Simulation summary

We ran r2SCAN+rVV10 with PBEsol's Born charges and ε∞ on the perovskite compound LaLuO3 ((111) film at -2% biaxial strain, space group P21/c, pseudocubic axes a ≤ b ≤ c, single domain at 0 K and fixed strain) (remark: not checked against measurements) and found that its smallest principal value of the zero-frequency dielectric tensor is 24.3, its intermediate principal static dielectric constant is 27.2 and its largest eigenvalue of the static dielectric tensor is 29.9.

We ran r2SCAN+rVV10 with PBEsol's Born charges and ε∞ on Ruddlesden-Popper Sr4Zr3O10 ((001) film at +2% biaxial strain, space group P21/c, the ideal Ruddlesden-Popper cell's axes a ≤ b, single domain at 0 K and fixed strain) (remark: not checked against measurements; the Ruddlesden-Popper cell can't hold tilts that may lower it) and found that its smallest principal value of the zero-frequency dielectric tensor is 19.5, its intermediate principal static dielectric constant is 34.1 and its largest eigenvalue of the static dielectric tensor is 60.3.